First-principles data

| crystal | symmetry | method | ΔHf [eV per atom] |
|---|---|---|---|
| Ga2TeSe | P-6m2 | LDA | -0.39 |
| MgSb2 | P21/m | PET-OMat-S (machine-learned potential) | -0.06 |
| trigonal ordered Mg₀.₇₅Zn₀.₂₅Se | P3m1, #156 | PET-OMAD-S (machine-learned potential) | -1.07 |
| orthorhombic Zr₃GeO₈ | Pmmm, #47 | GGA-PBEsol | -2.99 |